DFT (PBE) gives trigonal HfZrCN (space group #156) an E_f of -1.23 eV atom⁻¹.

DFT (PBE) predicts that a (10-10) film of GaAs (thickness ≈ 10 Å, N substituted for the outermost As) has a valence band maximum below the vacuum level of 4.72 eV.

DFT-LDA predicts that orthorhombic ZrTiSi₄ (space group #38) has a near-Fermi-level density of states (DOS, window half-width ≈ 0.2 eV) of 0.227 states/eV per atom.

TPSS gives a Bi-for-Se substitution (BiSe) in trigonal Mg₂HgS₂Se (space group #156) (1/4 substitution) (remark: doubtful: it includes the strain energy of another functional's geometry) a ΔE_sub of 1.91 eV.

DFT (PBE) gives trigonal Ti₃Ta₃Ru₄Cu₂ (space group #164) a unit-cell parameter a of 4.403 Å, a c of 10.86 Å, a D_calc of 11.09 g/cm3, a mean distance to the closest neighbouring atom of 2.684 Å and a minimum distance between any two atoms of 2.666 Å.

DFT (PBE) gives a neutral Ge-site vacancy (VGe) in orthorhombic HfGeO₄ (space group #65) (calculated in a cell of 24 atoms) a net spin magnetisation per cell of 4 μ_B and a maximum site-projected spin moment of 0.824 μ_B.

r2SCAN+rVV10 gives a Ta-for-Nb substitution (TaNb) in monoclinic BiNbO₄ (space group #13) (1/4 substitution) (remark: doubtful: it includes the strain energy of another functional's geometry) a ΔE_sub of -1.12 eV.

DFT-LDA gives a sheet of Pb3Si2C3 (space group P3m1) (1 layer) (remark: doubtful) a cleavage energy E_cl of 0.48 J m-2.

r2SCAN meta-GGA predicts that hexagonal Sc₆VTe₂ (space group #189) has a D_calc of 4.660 g/cm3, a mean distance to the closest neighbouring atom of 2.860 Å, a unit-cell parameter a of 7.660 Å, a c of 4.038 Å and an average distance d_avg from Sc to the 2 nearest atoms of 2.870 Å.

DFT-LDA predicts that a neutral Zr-site vacancy (VZr) (site 1 of 4) in monoclinic Zr₆CN₅ (space group #10) (vs. pure elements, 24 atoms/cell) (remark: doubtful: it includes the strain energy of another functional's geometry) has a defect formation energy of 4.25 eV.

PET-OMAD-S (machine-learned potential) gives a sheet of AlB₃N₄ an in-plane ⟨Y_2D⟩ of 181.2 N/m.

MACE-MPA-0 (machine-learned potential) gives the (010) facet of orthorhombic BeVMn (space group #40) (slab thickness = 11.6 Å) a γ_surf of 2.55 J m-2.

MACE-MPA-0 (machine-learned potential) gives rhombohedral Cu₂SeBr (space group #160) an elastic modulus C44 of 12.09 GPa, a Poisson's ratio (Voigt–Reuss–Hill average) of 0.370, a longitudinal wave speed c_L in a polycrystal of 3.332 km s⁻¹, a shear sound speed (polycrystalline) of 1.512 km s⁻¹ and an elastic Debye temperature θ_D of 179.4 K.

optB86b-vdW predicts that AlB2-type CrB₂ has a magnetization M of 0.21 μB per atom.

DFT (PBEsol) gives the (101̄0) facet of trigonal Zr₂VN₃ (space group #164) (slab thickness = 5.4 Å) (remark: doubtful) an EA of 3.18 eV.

MS2 gives the (110) facet of zinc-blende GaN (slab thickness = 6.4 Å) (remark: doubtful: it includes the strain energy of another functional's geometry) a γ_surf of 2.06 J m-2.